Calculated properties

* Mg₄B₆O₁₂Se (I4̄3m), absolute temperature 600 K: DFT (r2SCAN) cutoff frequency for 50% of the phonon heat transport in 100 nm grains 129 1/cm, cutoff frequency for 90% of the phonon heat transport in 100 nm grains 612 1/cm